First-principles data

RPBE//rev-vdW-DF2 gives CH₂CHCHC(ads) → CHCHCHC(ads) + H(ads) on tetragonal MoSi₂(110) (Mo/Si termination) an Ea from the adsorbed reactant of 0.86 eV.
PBEsol ΔSCF on r²SCAN+rVV10 geometries predicts that a Cl atom (bonded to Ta, and to W of the surface; one of 2 alike) of intact adsorbed TaCl5 on clean W(110) (adsorbate coverage of 0.88 per nm²) (remark: not checked against measurements; partly dissociated, with a bond stretched by over 18%; at best metastable, as a reacted form is lower) has a ΔEB(Cl 2p3/2) + Φ(adsorbate-free surface), relative to the average over 5 Cl bonded to Ta in gaseous TaCl₅ of -1.77 eV.